| Compound | Space group | System | Method | Calculated Eg [eV] |
|---|---|---|---|---|
| Ru2Al3 | I4/mmm | - | LDA | 0.00 |
| CoNiAg₄ | P4/mmm, no. 123 | on the lattice of CoNiCu4 | HSE | 0.00 |